DFT results

orthorhombic V6MnRu in Amm2 by DFT-r2SCAN → vanadium 3d occupation number per atom 4.0, centroid of the occupied V 3d PDOS (EF = 0) -1.61 eV, manganese 3d occupation number per atom 5.9, centroid of the occupied Mn 3d PDOS (EF = 0) -1.88 eV, ruthenium 4d occupation number per atom 7.3, centroid of the occupied Ru 4d PDOS (EF = 0) -3.28 eV
orthorhombic NdV2O6(IO3) in Pbcm by DFT-r2SCAN → oxygen 2p occupation number per atom 4.8, occupied O 2p band centre relative to the VBM -2.16 eV
Ca2SnGeSe4 in P2/m by r2SCAN+rVV10 shifted to the HSE06 gap → computed E_onset − Eg 0.49 eV, optical absorption edge at 10 μm⁻¹ (direct transitions only) 2.58 eV, optical absorption coefficient for vertical transitions at a wavelength of 589 nm 2.0 per μm, photovoltaic efficiency limit of a 0.5 μm film from direct optical transitions 20.2 %
trigonal WAlSi in P3212 by DFT-r2SCAN → (ρλ)_max (worst transport axis) 23.9 ×10⁻¹⁶ Ω m²
tetragonal TaNbMn2 in P4/mmm by DFT-r2SCAN → (ρλ)_max (worst transport axis) 14.8 ×10⁻¹⁶ Ω m²
monoclinic Ag2AuZn8 in C2/m by DFT-r2SCAN → plasma frequency ωp 6.22 eV, √⟨v_F²⟩ 9.73 ×10⁵ m/s, ρ0 × λ 13.2 ×10⁻¹⁶ Ω m², smallest principal plasma frequency 5.30 eV, plasma frequency along the direction where it is highest 6.67 eV, best-axis ρλ 11.7 ×10⁻¹⁶ Ω m²
monoclinic TiTa2Se4 in C2/m by DFT-r2SCAN (remark: metallic, and in good metals electrons carry most of the heat) → K/G 1.71, vl 4.37 km s⁻¹, transverse acoustic velocity 2.50 km s⁻¹, average speed of sound 2.78 km s⁻¹, Debye temperature 305 K, theoretical minimum κL 0.71 W/(m K)
C17H19NO3 in P21 by r2SCAN+rVV10 → computed direct gap Eg^dir 2.39 eV
La8PtSn2 in C2/m by DFT-r2SCAN → EFG tensor eigenvalue Vzz for Sn 7.23 ×10²¹ V/m², asymmetry parameter η of the Sn EFG tensor 0.59
hexagonal CaZnGa in P63/mmc by DFT-r2SCAN → volume per atom 21.2 Å^3/atom
cubic VCrRuSi in F-43m by DFT-r2SCAN → plasma frequency ωp 3.42 eV, √⟨v_F²⟩ 3.65 ×10⁵ m/s, ρ0 × λ 16.4 ×10⁻¹⁶ Ω m², transport spin polarization Pt -100 %
orthorhombic Ti2VSbN in Cmcm, Sb-121 Mossbauer data by DFT-r2SCAN → Sb isomer shift relative to InSb 1.57 mm/s, Sb Mössbauer quadrupole coupling constant e²qQ -9.67 mm/s, EFG tensor eigenvalue Vzz for Sb 22.1 ×10²¹ V/m², asymmetry parameter η of the Sb EFG tensor 0.33